Simulation summary

According to r2SCAN with HSE06 band edges, O in an interstitial position in beta-MoSi₂ (optimal growth conditions for doping, O at -4.29 eV on a chemical-potential scale where the pure element is 0) (remark: an unsure finite-size correction; a lower state may be missing; not checked against measurements) has a formation energy with Fermi level at valence band top (charge 0) of 5.03 eV, a formation energy with Fermi level at valence band top (charge -2) of 5.95 eV and a formation energy with Fermi level in mid gap of 5.03 eV.
According to PBEsol, Vac_Ti-mediated Ag_Ti diffusion in C54 TiSi₂ (Fddd, orthorhombic) (path: the lowest for long-range travel along one line) (remark: not checked against measurements) has a migration barrier of 4.32 eV.
At the HSE06 ΔSCF on r2SCAN geometries level, an In atom (with a share of the trapped electrons; neighbours O at 2.14, 2.14 and 2.18 Å; nearest metal In at 2.96 Å; 1.87 Å from the defect) at an O vacancy (charge 0; the missing O was bonded to 3 In; nearest metals In at 1.9 Å, In at 2.0 Å, In at 3.0 Å, Zn at 3.3 Å and In at 3.6 Å) in a-InGaZnO₄ (low density, 4.75 g/cc) (remark: not checked against measurements; a learned potential made the glass) shows a core-level In 3d binding-energy shift (relative to its element's mean in the defect-free film) of -0.67 eV.
In the lab, ZnSe (F-43m) shows a defect level below the conduction band of 1.98 eV (single crystal, for Cu, acceptor, Cu on Zn site, singly negative to neutral). In the lab, ZnSe (zinc blende, F-43m) shows a defect level above the valence band of 0.75 eV (for Cu, acceptor). At the DD-RSH-CAM level, a Cu-for-Zn substitution in zinc-blende ZnSe (remark: less sure for a partly filled d or f shell; this method missed its lab check) shows a transition level above valence band (0/-1) of 1.63 eV and a transition level below conduction band (0/-1) of 1.45 eV.
According to DLPNO-CCSD(T)/CBS//B3LYP-D4 plus ωB97M-V/SMD solvation with no outer waters and a literature proton hydration energy, the aqueous equilibrium C4H16N3³⁺ ⇌ C4H15N3²⁺ + H⁺ (ligand, in any protonation state: diethylenetriamine) (remark: the same calculation in ωB97M-V/SMD missed its lab check; the method's mean absolute error on like measurements is 3.2 log units) has a pKa at 25 °C of 2.3.
According to r2SCAN ΔSCF, an O atom (of a hydroxyl; neighbours In at 2.13 Å (which has 6 O), In at 2.22 Å (6 O); H at 0.991 Å; 0.99 Å from the defect) at interstitial H (charge -1; as a hydroxyl; nearest metals In at 2.6 Å, Zn at 2.7 Å, In at 2.7 Å, In at 2.7 Å and Zn at 2.8 Å) in amorphous In-Zn-O with In:Zn = 2:1 (remark: a learned potential made the glass; it may ionize in a larger cell; metals trap two of the electrons, and in HSE06 such forms are almost never as stable as charge +1; without the cell's charged background, about 0.2 eV higher per unit of positive charge) has a core-level O 1s binding-energy shift (relative to its element's mean in the defect-free film) of 0.58 eV.
At the optB88-vdW//rev-vdW-DF2 level, NiCl₂* -> NiCl* + Cl* on δ-Ni₂Si(100) with Ni termination, in the b < a < c setting (remark: the same calculation in rev-vdW-DF2 missed its lab check) shows an activation barrier from the adsorbed reactant of 0.24 eV and an energy of the transition state relative to the gas-phase reactant of -3.55 eV.
According to optB86b-vdW, 3R-stacked bilayer MoS₂ (AbA BcB) (out-of-plane pressure of 8 GPa, stacking labeled bottom to top, anions in uppercase) (remark: not checked against measurements) has a valence band maximum relative to the vacuum above of -5.250 eV and a conduction band minimum relative to the vacuum above of -4.573 eV.
According to r2SCAN+rVV10, the etch step (*Ge)(*GeH)2GeH + HF(g) + H2O(g) → (*Ge)(*GeH)2GeF + H2(g) + H2O(g) (HF replacing H, with H2O as the proton's relay) on Ge(110), with one H on each top Ge atom (1.36 nm² cell) (remark: this method missed its lab check on barriers) has an activation barrier (from the adsorbed state) of 1.42 eV, a transition-state energy (relative to the separated reactants) of 0.73 eV and a reverse barrier (from the adsorbed products) of 1.52 eV.
According to transition-state theory on ωB97M(2)//PBE0-D3(BJ), the gas-phase reaction Ta(NtBu)(NMe2)3 → Ta(NtBu)H(NMe2)2 + MeN=CH2 (remark: not checked against measurements; the saddle lies below the separated products) has a log10 of the high-pressure rate constant in s⁻¹ (200 °C) of -7.5, a log10 of the high-pressure rate constant in s⁻¹ (300 °C) of -3.9 and a log10 of the high-pressure rate constant in s⁻¹ (400 °C) of -1.3.
At the scalar-relativistic ωB97M-V level, an isolated pair of neutral Na and I atoms (lowest electronic state found, relative to the separate atoms) (remark: not checked against measurements) shows an interaction energy (1.1 Å apart) of 65.32 eV, an interaction energy (1.2 Å apart) of 43.70 eV, an interaction energy (1.3 Å apart) of 29.93 eV, an interaction energy (1.4 Å apart) of 20.71 eV, an interaction energy (1.5 Å apart) of 14.22 eV and an interaction energy (1.6 Å apart) of 9.446 eV.
At the HSE06-D3(BJ)//r2SCAN+rVV10 level, the reaction Si-H* + GeH4 → Si-GeH3* + H2 on 2×1-reconstructed Si(100) with both atoms of each dimer terminated by one H apiece (simulation cell cross-section 1.18 nm²) (remark: not checked against measurements) shows a reaction energy (from the separated reactants to the separated products, with the product in its lowest form found) of -0.40 eV.
At the LC-ωPBE-D3(BJ)/SMD//B3LYP-D4 level, the aq. reaction forming SiF(OH)₃ plus Si(OH)₄ from HF plus Si(OH)₃(OSi(OH)₃) (solutes in molecular (undissociated) form, 1 M in pure water, implicit solvation only) (remark: checked against only a few measurements; the continuum hydrates HF too weakly) shows a Gibbs energy of reaction at 25 °C of -31.2 kJ/mol.
According to r2SCAN + one-dimensional multiphonon theory with HSE06 coupling, P on C's site next to a vacancy of Si in 4H-SiC (P63mc) (on the hexagonal site of Si and the quasi-cubic site of C, net spin 0 μB at charge -1 and 1 μB at charge -2, in a metastable form at charge -2) (remark: the same atoms are lower as another defect; such values missed their lab check badly, and real capture can be far faster) has a direct multiphonon capture cross-section at 300 K (electron capture at charge -1) of 6e-17 cm².
According to HSE06, oxygen vacancy (V_O) in the vicinity of the Al₂O₃/GaN(0001) interface (interface 1 between GaN (Ga face, (0001)) and amorphous Al₂O₃, 2.7 Å into the Al₂O₃, 3 Al nearest neighbours, EF at VBM (GaN), with respect to O₂ molecules) (remark: one site in one model; includes a wider rearrangement of the stack; not converged with the cell's size; a lower structure may be missing; not checked against measurements) has a formation energy (charge +2) of -0.58 eV.
According to r2SCAN-D4/SMD//B3LYP-D4, the cleavage of the Ta–O bond by HCl in water for the TaO(OH)₂-OTaO(OH)₂ cluster model of Ta₂O₅ (pathway with the new ligand coordinating to the metal first, 3 additional explicit waters, preformed etchant complex at 1 mol/L) (remark: this method missed its lab check; no saddle was found, so a constrained structure stands in for it; includes the metal's uptake of water; the metal may hold too few waters; forms with a further bridge, which can be much lower, were left out) has a Gibbs energy of the second transition state relative to the separated reactants (Ta-O breaks, 25 °C) of -47.3 kJ/mol.